First-principles data

Q: What does r2SCAN meta-GGA give for F diffusion along the Σ7 (321)[-111] symmetric tilt grain boundary in bcc W (remark: this method missed its lab check)?
A: The segregation energy from the W lattice interior, most stable bulk site as reference (negative = stable segregation) is -3.27 eV.